Computed values

Within r²SCAN on r²SCAN+rVV10 geometries, a freestanding (-111)-oriented monoclinic ZrO<sub>2</sub> (P21/c) thin film with a thickness of 6 cation layers (bare, doped with 1 Ti for Zr per 44 Å² cell, dopants in the second cation layer) (remark: the same calculation in r2SCAN+rVV10 missed its lab check) is found to have an energy change on moving Ti from the slab centre to this site (negative if favourable) of 0.007 eV per Ti.

Reacted Cl2 (split into 2 × Cl (on Si)) on hydrogen-passivated Si(100)-2×1 surface with a single H on every dimer atom (adsorbed at a surface density of 0.85 × 10¹⁴ per cm²) was studied in r²SCAN on r²SCAN+rVV10 geometries (remark: other products may be lower), where its ΔE<sub>vac</sub> relative to the adsorbate-free surface equals 0.34 eV.

the reaction Ir(Cp)* → Ir* + (Cp)* on Ir(111) precovered with 5.8 O per nm² (1.03 nm² cell) was studied in harmonic transition-state theory on RPBE//rev-vdW-DF2 (remark: DFT didn't follow the whole path), where its 200 °C forward rate constant, log10(k/s⁻¹) equals -23.0, its 300 °C forward rate constant, log10(k/s⁻¹) equals -17.2, its 400 °C forward rate constant, log10(k/s⁻¹) equals -13.1 and its log10 of the reverse rate constant in s⁻¹ at 300 °C, per site at unit coverages equals -5.8.

An O atom (bonded to 4 Zn at 1.91 to 2.02 Å) in amorphous mixed oxide of indium, gallium and zinc in the atomic proportions 1:3:6 (quenched structure 3, no defects) was studied in r²SCAN with semicore states (remark: such values missed their lab check; a learned potential made the glass), where its oxygen-17 quadrupolar coupling C_Q equals -1.80 MHz.

the Ti adatom defect in free-standing monolayer WS<sub>2</sub> (2H phase) was studied in r²SCAN+rVV10 (remark: the same atoms are lower as another defect; not checked against measurements), where its formation energy of the neutral defect relative to hcp Ti equals 2.98 eV.

Within HSE06+D3(BJ), an O vacancy near the interface of amorphous HfO<sub>2</sub> on one-layer WS<sub>2</sub> (4.2 Å from interface 1 in a-HfO<sub>2</sub>, coordinated by 3 Hf) (remark: one site in one model) is found to have a net spin moment of the cell at charge +1 of 1 μ_B, a shortest Hf···Hf separation across the vacancy, charge state +1 of 3.43 Å and a largest Hirshfeld atomic magnetic moment, on Hf, in charge state +1 of 0.30 μ_B.

ZrO<sub>2</sub> (T phase, P42/nmc symmetry) (ε<sub>xx</sub> = ε<sub>yy</sub> = +3% referred to the polar phase's (101) plane, this phase's own lowest-energy orientation) was studied in DFT (LDA) (remark: not checked against measurements; the tetragonal cell is distorted, and is tetragonal only on average), where its mean optical dielectric constant equals 5.48.

Within ωB97X-D3(BJ), the gas-phase reaction Ru(acac)2(CO) + SiH3OH → RuH(OSiH3)(acac)2(CO) (second reactant: a molecular model of a lone silanol, in its smallest model; surface modeled: silica; acac: acetylacetonate) (remark: the product's new H bridges the metal and a ligand's carbon; a species has a lower, rearranged form) is found to have a charge on the ruthenium centre in the product by Hirshfeld partitioning of 0.58 e.